Calculated properties

Task: estimate the hybrid DFT (HSE06) result for monoclinic AgSeF5 (Cc).
Answer: computed band gap 5.51 eV

Q: What does DFT (r2SCAN) give for monoclinic TlCr3V2S8 (Cm)?
A: The mean Bader charge (Tl) is 0.71 e, the mean Bader charge (Cr) is 1.39 e, the mean Bader charge (V) is 1.50 e and the mean Bader charge (S) is -0.99 e.

Task: estimate the DFT (r2SCAN) result for monoclinic SrCa4S5 (C2/m).
Answer: energy above hull 11 meV/atom, cohesive energy 4.94 eV/atom and density 2.83 g/cm³

Q: What does r²SCAN+rVV10 give for tetragonal Ag2CuSiTe4 (I-4)?
A: The mean Bader basin volume (Ag) is 24.3 Å³, the mean Bader basin volume (Cu) is 16.6 Å³, the mean Bader basin volume (Si) is 17.1 Å³ and the mean Bader basin volume (Te) is 35.9 Å³.

Q: What does DFT (r2SCAN) give for orthorhombic ScTaC (Pmmn)?
A: The resistivity times mean free path along worst axis is 79.3 ×10⁻¹⁶ Ω m².

Q: What does r²SCAN+rVV10 give for monoclinic K3NaTl2Br6 (C2/m)?
A: The formation energy is -1.58 eV/atom.

Task: estimate the DFT (r2SCAN) result for orthorhombic VCo6Ga5 (Cmmm).
Answer: electrons per atom (filled shells, V 3d) 3.9, band centre from the Fermi level (filled shells, V 3d) -2.75 eV, electrons per atom (filled shells, Co 3d) 7.9, band centre from the Fermi level (filled shells, Co 3d) -2.23 eV, electrons per atom (filled shells, Ga 4s) 1.1 and band centre from the Fermi level (filled shells, Ga 4s) -7.94 eV

Q: What does DFT (r2SCAN) give for tetragonal ScNi2RhB (P4/mmm)?
A: The reflectance (450 nm) is 47 %, the reflectance (550 nm) is 52 %, the reflectance (633 nm) is 57 % and the reflectance (650 nm) is 57 %.

Task: estimate the DFT (r2SCAN) result for orthorhombic TiAu3 (Pmmn).
Answer: log moment slope with log volume 3.04 and hydrostatic bulk modulus 159 GPa

Q: What does DFT (r2SCAN) give for BaZnSi (P63/mmc)?
A: The elastic constant (C11) is 102 GPa, the elastic constant (C12) is 20.8 GPa, the elastic constant (C13) is 26.9 GPa, the elastic constant (C33) is 82.5 GPa and the elastic constant (C44) is 32.1 GPa.

Q: What does r²SCAN+SOC give for orthorhombic K2CaZnAs2 (Ibam)?
A: The valence spin splitting is 0.00 meV, the valence spin splitting coefficient α is 0.00 eV Å, the conduction spin splitting is 0.00 meV and the conduction spin splitting coefficient α is 0.00 eV Å.

Task: estimate the DFT (r2SCAN) result for hexagonal Y3IrIn5 (P-62m).
Answer: field gradient Vzz (Y) 2.98 ×10²¹ V/m² and field gradient's asymmetry (Y) 0.05

Task: estimate the r²SCAN+rVV10 result for monoclinic Cs3Ce2YS6 (C2/m).
Answer: formation energy -2.14 eV/atom

Q: What does DFT (r2SCAN) give for tetragonal Mg3Pt12Cu (P4/mmm)?
A: The width of hyperbolic range is 0.00 eV and the mean interband ε2 from 800 to 2500 nm is 46.

Task: estimate the hybrid DFT (HSE06) result for monoclinic Ba5B4O10F2 (C2/c).
Answer: computed band gap 6.34 eV

Q: What does DFT (r2SCAN) give for rhombohedral SrNi2Ir (R3m)?
A: The mean spins with what they induce (Ir) is 0.54 μB.